{"formula": "cubic perovskite F3KMn", "case": "nickel substitutional on manganese, 1 in 8", "xc": "DFT-PBE", "net spin moment of the cell [μB]": 3, "largest spin moment on one atom [μB]": 4.473}